Simulation summary

Within r2SCAN+SOC, a neutral niobium-on-gold antisite defect in intermetallic Nb5Au2 in #139 (35 atoms/cell) is found to have a D(E) averaged from about 0.4 eV below to about 0.4 eV above E_F of 0.887 states/eV per atom.

intermetallic Ag3Cu2 in #99 was studied in PBEsol, where its heat of formation equals 0.1 eV/atom.

Within TM, ordered Hf0.75Zr0.25C in #221 (remark: doubtful: the k-mesh, or the interpolation on it, may be too coarse) is found to have a D(E) averaged from about 0.4 eV below to about 0.4 eV above E_F of 0.105 states/eV per atom.

Pb substituting for In (site 3 of 4) in Y3ScIn4N8 in Cm (1 in 8) was studied in r2SCAN, where its lattice parameter a equals 21.92 Å, its unit-cell parameter b equals 3.382 Å, its unit-cell edge length c equals 5.826 Å, its average bond length at the dopant site (6 nearest neighbors) equals 2.473 Å and its atomic volume change ΔΩ/Ω_0 equals 1.621 %.

Within r2SCAN, ordered Sn0.125Ge0.25Si0.625 in #111 is found to have an isotropic shear modulus μ (Hill approximation) of 58.12 GPa, an E_VRH of 140.8 GPa, an elastic stiffness constant C11 of 139.8 GPa, an elastic stiffness constant C12 of 51.50 GPa, an elastic stiffness constant C13 of 51.92 GPa and an elastic stiffness constant C33 of 140.3 GPa.

Within r2SCAN, a substitutional antimony impurity at the tellurium site (site 2 of 4) in Cd5ZnSe2Te4 in #156 (substituted fraction x = 1/16) is found to have a lattice parameter a of 4.470 Å, a unit-cell edge length c of 22.11 Å, an average bond length at the dopant site (4 nearest neighbors) of 2.724 Å and an atomic volume change ΔΩ/Ω_0 of -0.141 %.

Nb5SiAs2 in #140 was studied in HSE06, where its theoretical band gap E_g equals 0.0 eV.

A substitutional arsenic impurity at the antimony site (site 4 of 4) in InGa5Sb6 (indium gallium antimonide) in #146 (substituted fraction x = 1/24) was studied in LDA, where its theoretical highest occupied to lowest unoccupied eigenvalue gap equals 0.000 eV.

Within HSE12, a (101)-oriented surface of MgIn2Se4 (magnesium indium selenide) in #121 (t_film = 10.3 Å) is found to have a theoretical direct band gap of 2.384 eV.

Within vdW-DF-cx, intermetallic Mg4NiAu2 in #166 is found to have a D(E) averaged from about 0.2 eV below to about 0.2 eV above E_F of 0.366 states/eV per atom.

A neutral B-on-C antisite (site 1 of 3) in BeB2C2 in Pmmn (40-atom cell, from the pure elements) was studied in HSE06 (remark: doubtful: it includes the strain energy of another functional's geometry), where its defect formation enthalpy ΔH_f equals 3.0 eV.

Within r2SCAN, Si2GeO6 in #5 (remark: doubtful: two programs disagree under PBEsol) is found to have a Ge–neighbour distance averaged over the 4 closest atoms of 1.737 Å.